compound & space group & system & method & remark & surface energy σ [J m-2] \\
\hline
full-Heusler Pd$_2$LiGe(110) slab & - & 4.2 Å film & PBEsol & - & 0.97 \\
AgCo(11-20) slab & R-3m, rhombohedral & 9.5 Å film & revPBE & doubtful: it includes the strain energy of another functional's geometry & 1.10 \\
Sn$_2$V(010) slab & Fddd, orthorhombic & 9.5 Å film & PBEsol & - & 1.08 \\
GaInSbAs(11-20) slab & R3m, rhombohedral & 8.8 Å film & PBE+D3(BJ) & doubtful: it includes the strain energy of another functional's geometry & 0.48 \\
Al$_5$Ag$_2$(11-20) slab & R-3m, rhombohedral & 7.2 Å film & SevenNet-0 (machine-learned potential) & - & 0.73 \\
nadorite (PbSbO$_2$Cl) & - & (100) facet, 5.7 Å film & PET-OMat-S (machine-learned potential) & - & 0.40 \\
HgCdS$_2$(11-20) slab & R3m, rhombohedral & 8.3 Å film & LAK & doubtful: it includes the strain energy of another functional's geometry & 0.38 \\
AlInO$_3$(10-10) slab & P6$_3$/mmc, hexagonal & 8.5 Å film & PET-OMAD-S (machine-learned potential) & - & 1.07 \\